orthorhombic B1 Fe1 [Pnma]
functional: DFT-PBE
net magnetic moment: 0.56 μB per atom
experiment: saturation moment per atom 0.56 μB (extrapolated to 0 K)

tetragonal In2 Mn1 Ni1 [P4/mmm]
functional: DFT (LDA)
net magnetic moment: 0.83 μB per atom

CoPt [P4/mmm], 3 + 3 superlattice
functional: DFT-PBE
net magnetic moment: 1.05 μB per atom
experiment: CoPt (tetragonal, P4/mmm): saturation moment per atom 1.18 μB

MnCoPt2Pd2Ni2 [Pmmm], 2 + 2 superlattice
functional: vdW-DF2
net magnetic moment: 1.02 μB per atom

rhombohedral Co1 Ir1 [R-3m], 1/1 SL
functional: DFT-PBE
remark: not the ground state
net magnetic moment: 0.86 μB per atom

hexagonal Ag1 Co6 Ir1 [P-6m2], 1/1 SL
functional: DFT-PBE
net magnetic moment: 1.34 μB per atom

trigonal Gd2 La1 O6 Y1 [P3m1], 1/1 SL
functional: DFT-PBE
net magnetic moment: 1.40 μB per atom

MnPdNi2 [I-4m2]
functional: DFT-PBEsol
remark: not the ground state
net magnetic moment: 1.19 μB per atom

Br1 Cl1 Ni1, atomically thin sheet, double layer, interlayer rotation 180°, Cl at the Ni top site
functional: DFT (LDA)
net magnetic moment: 0.67 μB per atom

Br2 Co1, atomically thin sheet, parallel-stacked bilayer, Br on top of Br
functional: HSEsol
net magnetic moment: 1.00 μB per atom

cubic Fe1 Mo1 [Pm-3m], 1/1 SL
functional: DFT (r2SCAN)
net magnetic moment: 1.08 μB per atom

Cr2 Se2 Te1, atomically thin sheet, double layer, interlayer rotation 180°, Te at the Cr top site
functional: r²SCAN+rVV10
net magnetic moment: 1.21 μB per atom

orthorhombic Co1 Ni1 Pd1 Pt1 [Pmmm]
functional: DFT-PBEsol
net magnetic moment: 0.88 μB per atom

Co3Ni [Imm2]
functional: r²SCAN+rVV10
net magnetic moment: 1.51 μB per atom

monoclinic B4 Fe2 Mn1 Ni1 [Pm], 1/1 SL
functional: optB88-vdW
net magnetic moment: 0.40 μB per atom

hexagonal Co3 Si2 [P-6m2]
functional: DFT-PBEsol
net magnetic moment: 0.24 μB per atom